Calculations on Rb substituting for Ba in BaHOI (space group Pnma) (1 in 8) with SOGGA (remark: doubtful: it includes the strain energy of another functional's geometry) yield a substitution energy of 4.31 eV. With vdW-DF2, we obtain for magnesium at the indium position (4-fold site) in Ni₃In₇ (space group Im3̄m) (site fraction 1/28) (remark: doubtful: it includes the strain energy of another functional's geometry) a substitution energy of -0.62 eV. With DFT-r2SCAN, we obtain for vanadium at the titanium position (site 3 of 3) in Cr₂Ti₃CN₄ (space group R3m) (site fraction 1/12) (remark: doubtful) a substitution energy of 1.28 eV. Calculations on aluminum at the gallium position in W₃Ga (space group Pm3̄n) (site fraction 1/8) with DFT-PBEsol yield a substitution energy of -0.43 eV. Calculations on bismuth at the tin position in kesterite BeCu₂SnSe₄ (site fraction 1/4) with PET-OMat-S (machine-learned potential) yield a substitution energy of 0.80 eV. Calculations on rhenium at the indium position in indium digermanate (space group Fd3̄m) (site fraction 1/8) with SevenNet-l3i5+D3(BJ) (machine-learned potential) yield a substitution energy of 4.03 eV. With DFT-PBEsol, we obtain for Sc substituting for Mg in Sr3Mg2Cu2As4 (space group P-3m1) (1 in 8) a substitution energy of -0.17 eV. Calculations on bromine at the selenium position (site 1 of 4) in TiZr₂TaSe₈ (space group C2/m) (site fraction 1/16) with optB88-vdW yield a substitution energy of -0.43 eV.